Task: estimate the r2SCAN result for SrCa2Sn9 [P4/mmm].
Answer: ε″ (interband, 0.5 eV) 195, ε″ (interband, 0.75 eV) 132, ε″ (interband, 1 eV) 86, ε″ (interband, 1.25 eV) 47, ε″ (interband, 1.5 eV) 39 and ε″ (interband, 2 eV) 18

Q: What does r2SCAN give for CaPdAl [P-62m]?
A: The ε″ (interband, 3 eV) is 7.4 and the ε″ (interband, 5 eV) is 3.7.